Simulation summary

Compound	Space group	Functional	Remark	Relative total energy (R-3m phase taken as zero) [meV/atom]
Ba<sub>2</sub>STe	R3m	PET-OMat-S+D3(BJ) (machine-learned potential)	-	52.77
Ba2SeTe	R3m	DFT (LDA)	-	80.48
BSe	P6<sub>3</sub>/mmc	hybrid DFT (HSE06)	doubtful: it includes the strain energy of another functional's geometry	1357
Bi<sub>2</sub>Se<sub>2</sub>Te	R3m	rev-vdW-DF2	-	-39.95
Mg2SSe	P-4m2	DFT (PBEsol)	-	59.06